formula  space group  functional  result
SrAuSi  P-6m2, No. 187  PET-OMat-S (machine-learned potential)  shear modulus (Hill average) 26.56 GPa; Young's modulus (Hill average) 69.05 GPa; elastic constant C11 121.4 GPa; elastic constant C12 58.51 GPa; elastic constant C13 38.57 GPa; elastic constant C33 56.19 GPa
ordered TlCu3Se0.5S1.5  Cm, No. 8  PET-OMat-S (machine-learned potential)  shear modulus (Hill average) 13.31 GPa; Young's modulus (Hill average) 35.86 GPa; highest zone-centre vibration of the computed cell 318.5 cm⁻¹; energy of mixing from TlCu3Se2 and TlCu3S2 in the C2/m structure 2.763 meV/atom; Poisson's ratio (Hill average) 0.347; longitudinal speed of sound in a polycrystal 2.828 km/s